Simulation summary

H-passivated Ge(100)-2×1 with each dimer atom bonded to one H, reaction Ge-H* + GeCl4 → Ge-GeCl3* + HCl, 1.28 nm² supercell
functional: r2SCAN+rVV10
length of the new Ge-Ge bond in the product: 2.44 Å

clean (001) surface of silicon with 2×1 periodicity, reaction GeH4(g) → GeH3* + H* (dissociative adsorption; GeH3 goes to the Ge atom and H to the Si atom) at the two atoms of one dimer (bare Si and bare Ge), 2.36 nm² surface cell
functional: r2SCAN+rVV10
length of the new Ge-Ge bond in the product: 2.41 Å
length of the new H-Si bond in the product: 1.49 Å

clean Si0.75Ge0.25(001)-2×1, strained to the lattice of Si (−1.0%), reaction GeH4(g) → GeH3* + H* (dissociative adsorption) at the two atoms of one dimer (bare Ge and bare Ge), 2.36 nm² cell
functional: r2SCAN+rVV10
remark: one random arrangement of the alloy
length of the new Ge-Ge bond in the product: 2.41 Å
length of the new H-Ge bond in the product: 1.54 Å